Calculated properties

GGA-PBEsol gives MgCd3Zn2S6 (P3m1) (-3% biaxial strain in the (11-20) plane, other dimensions held) an electron effective mass of 0.18 m_e.